DFT results

interstitial H in amorphous In-Ga-Zn oxide (In:Ga:Zn = 3:1:2); r2SCAN meta-GGA (remark: a learned potential made the glass; probably too shallow; leaves out levels buried in the valence band); inter-site standard deviation of the occupied Kohn-Sham eigenvalue of H, charge -1 0.20 eV
O(ads) on bare RuAl(110), atomic adsorption, coverage 1.00 per nm²; r²SCAN+rVV10; deformation energy of the substrate 0.22 eV; E$_{int}$ between the deformed adsorbate and surface -6.36 eV; non-local van der Waals contribution to the adsorption energy -0.10 eV; ΔE$_{ZPE}$ on adsorption 0.08 eV; highest adsorbate harmonic frequency 649 cm^-1